DFT-r2SCAN gives K3NaOs2O9 (P6_3/mmc, hexagonal) a solar absorptance of an opaque sample of 77 %, a T_lum (film thickness 10 nm) of 90 % and an average interband contribution to Im(ε) in the 800–2500 nm range of 4.0. DFT-r2SCAN predicts that C2H9N4O4P (Cc, monoclinic) has a r2SCAN E_g w/o SOC of 5.44 eV. r²SCAN+rVV10 gives C12H15NO5S (P2_1, monoclinic) a nitrogen 2p occupation number per atom of 3.9, a centroid of the occupied N 2p PDOS (E_VBM = 0) of -5.23 eV, a sulfur 3p occupation number per atom of 1.4 and a centroid of the occupied S 3p PDOS (E_VBM = 0) of -6.99 eV. r²SCAN+U shifted to the HSE06 gap gives Ra2Cu2VF12 (P-1, triclinic) a n at 589 nm along the indicatrix axis 39° from the crystallographic c axis of 1.63, an index of refraction at 37° to the b-axis for a wavelength of 589 nm of 1.64 and a principal refractive index at 589 nm (37° from a) of 1.72. r²SCAN+U+rVV10 shifted to the HSE06 gap predicts that TlAgFe2Br8 (C2/m, monoclinic) has a computed absorption onset relative to the band gap of 0.07 eV, an absorption threshold for vertical transitions at α = 10 μm⁻¹ of 2.48 eV, a direct contribution to the absorption coefficient at 589 nm of 0.00 per μm and an ideal solar cell efficiency for a 0.5 μm thick absorber with direct absorption only of 15.2 %. DFT-r2SCAN gives Na2Li2TcO4 (C2/m, monoclinic) a Curie–Weiss θ of -101 K. r²SCAN+U predicts that Li4FeSbTe2O12 (P1, triclinic) has a m_e* (DOS) of 0.68 m_e, a conduction band effective density of states N_c at 300 K of 1.4e+19 cm⁻³, a gap to the next-higher conduction band in the same spin channel of 0.42 eV, a hole effective mass m_p* of 6.5 m_e, a hole DOS effective mass of 9.2 m_e and a valence-band effective DOS at 300 K of 7e+20 cm⁻³. DFT-r2SCAN predicts that NaTl2AsF6 (Fm-3m, cubic) has an E above hull of 53 meV/atom, a cohesive energy of the solid of 3.55 eV/atom, a crystallographic density D_x of 6.41 g cm⁻³ and a ΔE_f with SOC of -2.175 eV/atom. DFT-r2SCAN predicts that Y2Mo2Si2C (C2/m, monoclinic) has a mean Bader atomic volume of yttrium of 15.1 Å³, a mean Bader atomic volume of molybdenum of 17.6 Å³, a mean Bader atomic volume of silicon of 21.5 Å³ and a mean Bader atomic volume of carbon of 14.5 Å³. DFT-r2SCAN gives Ga3O3N (Pm, monoclinic) an effective electron mass in the b direction of 0.26 m_e, a m_e* at 5° from the ab-plane normal of 0.27 m_e and an electron effective mass along a direction 5° from [100] of 0.28 m_e. r²SCAN+rVV10 predicts that Fr2NaBiBr6 (Fm-3m, cubic) has an elastic shear modulus of 11.1 GPa, a modulus of elasticity of 28.2 GPa, a Poisson ratio (ν) of 0.27, a crystallographic density D_x of 5.23 g cm⁻³, a bulk modulus B of 20.2 GPa and a universal anisotropy index A^U of 0.55. DFT-r2SCAN predicts that NdCu9Al2 (I4_1/amd, tetragonal) has a L* of 83, a CIELAB a* of 6, a CIELAB b* of 6 and a chroma C* of 8.